PBEsol gives Cs2PbSnI3Cl3 (Pmmm) (remark: doubtful: it includes the strain energy of another functional's geometry) an energy of mixing from Cs2PbSnCl6 and Cs2PbSnI6 in the P4/mmm structure of 33.37 meV/atom.